Calculated properties

[PBE0] rhombohedral ordered Mg0.6Zn0.4Se0.4Te0.6 (R3m, rhombohedral): computed lowest direct band-gap energy E_dir = 2.500 eV
[DSH] orthorhombic BaZnOSe (Cmcm, orthorhombic): computed lowest direct band-gap energy E_dir = 3.613 eV
[DSH+SOC] triclinic LuMoO4Cl (P-1, triclinic): computed lowest direct band-gap energy E_dir = 5.735 eV
[GLLB-SC] orthorhombic ordered Zn0.25Cd0.75Te (Pmm2, orthorhombic): computed lowest direct band-gap energy E_dir = 1.394 eV